Simulation summary

Q: What does hybrid DFT (HSE06) give for Ca2CdPBi (Cmc21) (-2.25% uniaxial strain along [100], other dimensions held)?
A: The calculated bandgap energy is 0.71 eV.

Task: estimate the DFT (r2SCAN) result for ordered Mg3In0.5Al0.5 (P4/mmm).
Answer: calculated bandgap energy 0.00 eV

Q: What does HSE06+D3 give for C4H5N3O2 (P1) ([100] axis strained uniaxially by +3%)?
A: The calculated bandgap energy is 3.36 eV.

Q: What does hybrid DFT (HSE06) give for Ti3InN (Pm-3m) (+1.2% biaxial strain in the (111) plane)?
A: The calculated bandgap energy is 0.00 eV.